{"compound": "freestanding HfO₂ membrane with (101) faces and 6 cation layers, derived from the tetragonal P42/nmc polymorph", "system": "bare slab with 2 Y replacing Hf in the second cation layer and 1 oxygen vacancy per 45 Å² in-plane cell, indices in the 3.6 × 3.6 × 5.2 Å basis", "method": "one-shot HSE06 on r2SCAN+rVV10 orbitals and geometries", "remark": "not checked against measurements; the doped film is only metastable", "dopant formation energy with bixbyite Y₂O₃ as source and monoclinic HfO₂ as sink [eV per Y]": -0.729}
{"compound": "isolated slab with 6 metal-atom layers built from bulk ferroelectric Pca21 Hf₀.₅Zr₀.₅O₂ in the (100) orientation", "system": "polar axis c, Hf and Zr in alternate planes, 1×2 cell, bare, doped with 2 Y for Hf and 1 O vacancy per 51 Å² cell, dopants in the middle layers", "method": "r2SCAN+rVV10", "remark": "not checked against measurements; the doped film is only metastable", "dopant formation energy with bixbyite Y₂O₃ as source and monoclinic HfO₂ as sink [eV per Y]": 0.623}